- CuPt-ordered InGaSb2 (R3m), at 1 GPa: LDA atomic volume 30.2 Å³ per atom
- Mo7 Ta1 (C2/m, no. 12): r2SCAN atomic volume 15.9 Å³ per atom
- O4 Si1 Sn1 (I-4m2, no. 119): SevenNet-0 (machine-learned potential) atomic volume 11.6 Å³ per atom
- Nb1 S1 Se1 (R3m, no. 160), biaxially strained by -0.8% in the (0001) plane: GFN1-xTB (tight binding) atomic volume 16.2 Å³ per atom
- As1 Ga5 P4 (R3m, no. 160), uniaxial [1-100] strain of +1.6%: SevenNet-l3i5 (machine-learned potential) atomic volume 21.5 Å³ per atom
- Ge3 Si7 Sn4 (R3m, no. 160), pressurized to 4.5 GPa: MACE-MPA-0 (machine-learned potential) atomic volume 23.4 Å³ per atom
- Cu1 Sc1 Te2 (P3m1, no. 156), uniaxial [11-20] strain of -1%: PBE atomic volume 26.3 Å³ per atom
- ScInN2 (P4/mmm): PBE atomic volume 12.3 Å³ per atom